orthorhombic Li₂MgH₄ [Pbam]
functional: r2SCAN+rVV10
highest value of the Brillouin figure n⁷p²/(ρv): 139 10⁻⁹ m² s/kg
pressure coefficient of the mean refractive index: 6.69 10⁻³ per GPa
stress-optical constant C_max: 6.4 per TPa
highest AO figure of merit for longitudinal acoustic waves: 0.96 10⁻¹⁵ s³/kg

monoclinic RhBO₃ [C2/c]
functional: r2SCAN
V/N: 9.1 A^3/atom

tetragonal LaAgBi₂ [P4/nmm]
functional: r2SCAN+rVV10
V/N: 28.1 A^3/atom

hexagonal Pt₂HfAl [P6₃/mmc]
functional: PBEsol
electron-phonon resistivity at 300 K: 21.2 uOhm cm

rhombohedral Zn₂In(BO₃)Cl₂ [R32]
functional: HSE06
calculated lowest direct bandgap: 4.70 eV

trigonal PtAuSbTe₃ [P3m1]
functional: r2SCAN+D4
ΔE_f: -0.23 eV per atom

β-Cd(OH)₂
functional: r2SCAN+rVV10
m*_DOS,e: 0.34 m_e
m*_e along the lightest axis: 0.30 m_e
effective electron mass m_n* in the direction of largest mass: 0.46 m_e
CB to CB+1 separation ΔE at the CBM k-point: 4.52 eV
hole DOS mass: 4.51 m_e
hole effective mass in the lightest direction: 1.01 m_e

triclinic GaN₄O₄F₇ [P1]
functional: r2SCAN+D4
ΔE_f: -1.10 eV per atom

cubic TiCuSb [F4̄3m]
functional: r2SCAN+rVV10
V/N: 18.6 A^3/atom

monoclinic La₅YF₁₈ [Cm]
functional: r2SCAN
ΔE_f: -4.49 eV per atom

chalcopyrite-type ZnSnSb₂
functional: r2SCAN
mass density: 5.63 g/cm³
measured: density 5.752 g/cm³ (chalcopyrite, X-ray)

monoclinic BiSbF₆ [Pm]
functional: an optimally tuned hybrid with spin-orbit coupling
calculated energy band gap: 6.15 eV

triclinic Li₂SeO₄·H₂O [P1]
functional: r2SCAN
high-frequency relative permittivity: 2.37
min. optical phonon freq. (Γ point): 85 cm⁻¹
maximum phonon frequency ω_max at Γ (with NAC): 3722 cm⁻¹

monoclinic SbPO₄ [P2₁/m]
functional: HSE06, of the electrons alone, at long wavelengths
optical anisotropy Δn: 0.176
refractive index n: 1.769

orthorhombic AgS [Cmcm]
functional: PBE
V/N: 22.5 A^3/atom

tetragonal ZrZnGa [P4/nmm]
functional: phonons alone in PBEsol, at 300 K
electronic mean free path ℓ at T = 300 K: 8.9 nm